Calculated properties

InNi2Te (010) surface in Pbcm, orthorhombic, 10.2 Å slab by PET-OMat-S (machine-learned potential) => surface energy per unit area 0.7 J m⁻²
Cd2OTe (110) surface in I-42d, tetragonal, 6.1 Å slab by PBEsol => surface energy per unit area 0.4 J m⁻²